{"formula": "La3YO6", "sg": "R-3", "case": "-3% biaxial strain in the (0001) plane, other dimensions held", "xc": "MACE-MPA-0 (machine-learned potential)", "strain-induced change in total energy [meV atom⁻¹]": 27.19, "⟨σ∥⟩ (tension positive) [GPa]": -8.601}
{"formula": "BeC2Hg2Si", "sg": "P-6m2, No. 187", "xc": "rev-vdW-DF2", "N(E) within ~0.2 eV of EF [states/eV per atom]": 0.360}
{"formula": "TiMoCo2Si2", "sg": "Pmc21", "xc": "GGA-PBEsol", "first-shell Mo bond distance (max.) [Å]": 2.854}
{"formula": "GeO2Zn", "sg": "Cmc21, No. 36", "case": "lattice parameters set to SnGeO2 values", "xc": "HSE06@PBE", "computed band-gap energy [eV]": 1.70}